First-principles data

crystal & symmetry & theory & elastic shear modulus [GPa] & Young's modulus [GPa] \\
\hline
TaCo3Ru4 intermetallic & No. 187 & DFT (r2SCAN) & 108 & 281 \\